Calculated properties

crystal	space group	system	functional	result
tetragonal Ba₂TlSbO₆	I4/m	at 12 GPa	HSE12s+SOC	volume 13.5 Å³ per atom
tetragonal InGaP₂	P-4m2	2 + 2 superlattice	GFN1-xTB (tight binding)	volume 24.1 Å³ per atom
PtNiGeSi	Pmn21	-	r2SCAN	electron-phonon coupling constant λ 0.322; electrons' mean free path at 300 K 8.577 nm
Ba3SSe2	P-3m1	-	LDA	electron effective mass 0.38 electron masses
trigonal Pd₂Zn₃	P-3m1	-	rVV10	volume 16.9 Å³ per atom
hexagonal Ta₄Cr₃	P6/mmm	-	r2SCAN	calculated band gap 0.00 eV
orthorhombic Hf₂AlSi₂	Immm	-	PBEsol	lowest optical phonon at the zone centre (negative if imaginary) 91.97 cm⁻¹; electron-phonon coupling constant λ 0.379; electrons' mean free path at 300 K 7.466 nm
monoclinic ScGe₂GaSeS₄	Cm	-	MACE-MPA-0 (machine-learned potential)	volume 22.4 Å³ per atom